Rh3AgSn2 in C2/m, monoclinic
functional: r2SCAN
theoretical density: 11.16 g/cm³
decomposition energy ΔEd (compound minus competing phases): 11 meV atom⁻¹
cohesive energy (E_coh): 4.62 eV atom⁻¹
DOS at EF: 0.34 per eV per atom

Ce6VO12 in R-3
functional: r2SCAN
theoretical density: 6.51 g/cm³
decomposition energy ΔEd (compound minus competing phases): 45 meV atom⁻¹
cohesive energy (E_coh): 6.87 eV atom⁻¹
DOS at EF: 1.31 per eV per atom

CsNaSe2 in P63/mmc, hexagonal
functional: r²SCAN+rVV10
theoretical density: 3.71 g/cm³
decomposition energy ΔEd (compound minus competing phases): 79 meV atom⁻¹
cohesive energy (E_coh): 2.85 eV atom⁻¹

La23GdCu7MnO48 in Cm, monoclinic
functional: r²SCAN+U
theoretical density: 6.46 g/cm³
decomposition energy ΔEd (compound minus competing phases): 24 meV atom⁻¹

Ba4W3S7 in Fm-3m, cubic
functional: r2SCAN
theoretical density: 5.96 g/cm³
decomposition energy ΔEd (compound minus competing phases): 178 meV atom⁻¹
cohesive energy (E_coh): 5.27 eV atom⁻¹

Cs3Sc8Zr4O8N8 in Cm, monoclinic
functional: r²SCAN+rVV10
theoretical density: 5.18 g/cm³
cohesive energy (E_coh): 6.56 eV atom⁻¹
DOS at EF: 0.121 per eV per atom

Ta2PdB in Cmcm, orthorhombic
functional: PBEsol
theoretical density: 14.59 g/cm³
decomposition energy ΔEd (compound minus competing phases): 51 meV atom⁻¹
DOS at EF: 0.44 per eV per atom

Mg6Zn5In2Sb2O18F2 in I-4, tetragonal
functional: r2SCAN
theoretical density: 5.27 g/cm³
decomposition energy ΔEd (compound minus competing phases): 28 meV atom⁻¹
cohesive energy (E_coh): 4.52 eV atom⁻¹

Yb3AsN in Pm-3m, cubic
functional: r2SCAN
theoretical density: 9.94 g/cm³
cohesive energy (E_coh): 4.05 eV atom⁻¹
DOS at EF: 0.81 per eV per atom

SnV4O12 in P-1, triclinic
functional: r2SCAN
theoretical density: 4.19 g/cm³
decomposition energy ΔEd (compound minus competing phases): 32 meV atom⁻¹
cohesive energy (E_coh): 5.61 eV atom⁻¹

BaThCuZnSi2 in P3m1
functional: r2SCAN
theoretical density: 6.59 g/cm³
decomposition energy ΔEd (compound minus competing phases): 28 meV atom⁻¹
cohesive energy (E_coh): 4.33 eV atom⁻¹
DOS at EF: 0.48 per eV per atom

Zr2TiVN4 in R-3m, rhombohedral
functional: r2SCAN
theoretical density: 6.50 g/cm³
cohesive energy (E_coh): 6.72 eV atom⁻¹
DOS at EF: 0.285 per eV per atom

CdGa2Se4 in R3
functional: r²SCAN+rVV10
theoretical density: 4.96 g/cm³
decomposition energy ΔEd (compound minus competing phases): 30 meV atom⁻¹
cohesive energy (E_coh): 3.30 eV atom⁻¹
measured: CdGa2Se4 (defect chalcopyrite, I-4): density 5.32 g/cm³

VMnCoIr5 in P4/mmm, tetragonal
functional: r2SCAN
theoretical density: 17.22 g/cm³
decomposition energy ΔEd (compound minus competing phases): 39 meV atom⁻¹
cohesive energy (E_coh): 6.39 eV atom⁻¹
DOS at EF: 0.62 per eV per atom

Cu4Ga3BTe8 in C2, monoclinic
functional: r²SCAN+rVV10
theoretical density: 6.08 g/cm³
decomposition energy ΔEd (compound minus competing phases): 57 meV atom⁻¹
cohesive energy (E_coh): 3.42 eV atom⁻¹

Ce8BiTh3O24 in P3m1, trigonal
functional: r2SCAN
theoretical density: 8.06 g/cm³
decomposition energy ΔEd (compound minus competing phases): 33 meV atom⁻¹
cohesive energy (E_coh): 6.92 eV atom⁻¹